Calculated properties

Experiment gives BaPb3 (R-3m) a formation enthalpy of -176 kJ/mol.
Q: What does r²SCAN give for BaPb3 (P63/mmc)?
A: The formation energy from the elements is -0.49 eV per atom.

Task: estimate the r²SCAN result for Lu2Fe3Al (R-3m).
Answer: formation energy from the elements -0.20 eV per atom

Q: What does r²SCAN+rVV10 give for antiperovskite Sc₃InC?
A: The formation energy from the elements is -0.83 eV per atom.

Q: What does r²SCAN+rVV10 give for orthorhombic Y₄CoTe (Pnma)?
A: The formation energy from the elements is -0.55 eV per atom.